Computed values

r2SCANh gives KHI₂ in No. 140 a calculated band gap of 4.78 eV.
phonons at Γ and the response to a field (r2SCAN+rVV10) gives TaAu₃Te₄ in No. 215 (temperature: 600, bands: hse06, carriers: holes, doping: 19) a static permittivity, as AMSET was given it of 10.5 and a polar phonon's effective energy of 9 meV.
r2SCAN predicts that Ca2SmRh in P3m1 has a width of the hyperbolic range of photon energy of 0.00 eV, a chroma C* of 3, a lightness L* of 75, a redness a* of 0.00, a yellowness b* of 3 and a least plasma energy over polarisations of 1.58 eV.
r2SCAN gives Ru4AlSi3 in R-3m a bulk modulus of 269 GPa.
r2SCAN predicts that ScCuBaTeS₂ in No. 63 has a formation energy of -1.64 eV/atom.
DD-RSH-CAM with spin-orbit coupling gives hexagonal GaYO₃ in No. 185 a calculated excess of the least direct gap over the band gap by DD-RSH-CAM of 0.06 eV.
r2SCAN predicts that HfSbTe in Immm has a bulk modulus of 81 GPa.
r2SCAN+U predicts that NiMgO₂ in No. 123 has a lowest optical vibration at Γ of 228 cm⁻¹.
HSE06 gives V₂TaO₆ in No. 1 a free path beyond which half of the heat is carried at 300 K by the Boltzmann equation in HSE06 of 56.5 nm and a share of the heat-carrying phonons' scattering that is by four-phonon collisions at 300 K by the Boltzmann equation in HSE06 of 2.7 %.
r2SCAN+rVV10 gives Rb2Te2 in Pbam a formation energy of -1.01 eV/atom.
r2SCAN+U gives Ca3Cu5O8 in P4/mmm a calculated band gap of 0.55 eV.
G0W0 with spin-orbit coupling predicts that GeSi₂O₆ in No. 19 has a calculated band gap of 8.32 eV.